Calculated properties

AlN, $\mathrm{Zr_{Al}}$, charge +1, atom: N with 3 Al at 1.89 to 1.91 Å and 1 Zr at 2.04 Å, 2.0 Å from the defect by PBEsol ΔSCF on r²SCAN geometries (remark: such values missed their lab check) -> N 1s core-level binding energy shift from the defect-free crystal 0.54 eV
pristine Ru(0001), N atom (bonded to H, C and N, and to Ru of the surface) of intact adsorbed benzotriazole, coverage = 0.99/nm2 by PBEsol ΔSCF on r²SCAN+rVV10 geometries (remark: not checked against measurements) -> core-level N 1s binding-energy shift (relative to N bonded to H, C and N in gaseous benzotriazole, after adding the adsorbate-free surface's work function) -1.29 eV
cassiterite (SnO$_2$), ($\mathrm{F_{O}}$–$\mathrm{N_{O}}$) defect complex, charge 0, atom: N with 3 Sn at 2.00 to 2.03 Å, part of the defect by PBEsol ΔSCF on r²SCAN geometries (remark: such values missed their lab check) -> N 1s BE shift referenced to the nitrogen-on-oxygen defect with charge -1 0.74 eV
OH-terminated α-cristobalite SiO$_2$(101) bearing 4.9 single Si–OH groups per square nanometer, N atom (in C7H13N2Zr; bonded to 2 C and Zr) of the adsorbed product of the step O-Zr(C5H5)(NMe2)2* + NH3 → O-Zr(C5H5)(NH2)(NMe2)* + HNMe2 (earlier: ZrCp(NMe2)3 binds at O-H and loses NMe2 as HNMe2), coverage = 0.61/nm2 by PBEsol ΔSCF on r²SCAN+rVV10 geometries (remark: not checked against measurements; the product may have lower forms) -> ΔBE(N 1s) relative to N bound to 2 C and Zr in CpZr(NMe2)3 vapor 0.52 eV